Q: What does RPBE give for a single Ir adatom on Co(0001) under 3% of biaxial compression (remark: not checked against measurements)?
A: The hopping barrier along the easiest diffusion direction is 0.124 eV.

Q: What does transition-state theory on r2SCAN+rVV10 give for the reaction [C11H19O2]* + Ru(EtCp)2 → EtCp* + [C11H19O2]Ru(EtCp) (Ru(EtCp)2 = bis(ethylcyclopentadienyl)ruthenium) at a full inhibitor layer of 2,2,6,6-tetramethyl-3,5-heptanedione (enol) (bound by Hthd + NH2* → C11H19O2* + NH3; 1.7 per nm²) on a-Si3N4 with 4.3 NH2/nm² and 4.3 NH/nm² (in-plane cell area 1.16 nm², pressure of the gas 10 Pa) (remark: not checked against measurements; from a constrained structure, not a true saddle; its edge-sharing tetrahedra may be unusually reactive; one patch of a glass that a learned potential made; the final products' energy is unknown; the slab has a lower form; with estimated vibrations)?
A: The log10(net TOF / s⁻¹) at 150 °C, without competing reactions is -118.3, the log10(net TOF / s⁻¹) at 250 °C, without competing reactions is -96.0 and the log10(net TOF / s⁻¹) at 350 °C, without competing reactions is -80.8.

Q: What does rev-vdW-DF2 on r2SCAN+rVV10 geometries give for one HF molecule in densified amorphous SiO2 (at one cell's lowest site, centred 2.6 Å from the nearest atom of the undisturbed glass, closest contact H to O 1.85 Å) (remark: not checked against measurements; the glass is a bond-switching model)?
A: The binding energy of the dissolved species in the host (free gas as zero, negative if bound) is -0.35 eV.

Task: estimate the RPBE//rev-vdW-DF2 result for the reaction MoCp2* + H* → Mo(Cp)* + CpH* on Mo(110) (remark: the saddle is only one stage's, and another may be higher; DFT didn't follow the whole path).
Answer: E_a relative to separately adsorbed reactants 1.45 eV

Q: What does transition-state theory on ωB97M-V//r2SCAN+rVV10 give for CF3C2H4SH adsorbed on amorphous HfO2 with 6.7 OH/nm² (simulation cell cross-section 1.19 nm²) (remark: not checked against measurements; one patch of a glass that a learned potential made)?
A: The activation energy for molecular desorption from the Arrhenius equation at 250 °C is 1.06 eV, the decadic logarithm of the molecular desorption rate constant in s⁻¹ at 150 °C is 6.0, the decadic logarithm of the molecular desorption rate constant in s⁻¹ at 250 °C is 8.4, the decadic logarithm of the molecular desorption rate constant in s⁻¹ at 350 °C is 10.1 and the decadic logarithm of the molecular desorption rate constant in s⁻¹ at 450 °C is 11.2.

Q: What does LC-ωPBE-D3(BJ)/SMD//B3LYP-D4 give for the aqueous cleavage of the Mo-O bond of MoO2(OH)-OMoO2OH (a cluster model of MoO3) by NH3 (3 further explicit waters, etchant at 1 mol/L, a path on which the metal first binds the new group) (remark: this method missed its lab check; the change with temperature is unreliable; the metal has fewer neighbors than in many solids, so may react far more easily than its film; the metal may hold too few waters; ωB97M-V's barriers on metals are below measured ones; forms with a further bridge, which can be much lower, were left out)?
A: The lg(k/s⁻¹) per bond from Eyring theory at 80 °C and c(etchant) = 1 mol/L is 2.3.

Q: What does rev-vdW-DF2//r2SCAN+rVV10 give for O3* on hexagonal La2O3(0001) hydroxylated to 10.0 OH per nm² (undissociated, 0.83 molecules/nm²) (remark: not checked against measurements; one of several forms of this termination; the surface is metastable, as it has a lower form)?
A: The ΔE_ads (negative means binding) is -1.05 eV.

Task: estimate the RPBE + a Boltzmann size-effect model result for AuIn2 [Fm-3m] (averaged over orientations, single crystal with fully diffuse surfaces) (remark: not checked against measurements; its bulk resistivity comes from a calculation that missed its lab check).
Answer: 295 K resistivity of a square nanowire, 5 nm × 5 nm cross-section 33.8 micro-ohm cm, 295 K resistivity of a square nanowire, 10 nm × 10 nm cross-section 21.6 micro-ohm cm, 295 K resistivity of a square nanowire, 20 nm × 20 nm cross-section 15.4 micro-ohm cm and 295 K resistivity of a square nanowire, 50 nm × 50 nm cross-section 11.9 micro-ohm cm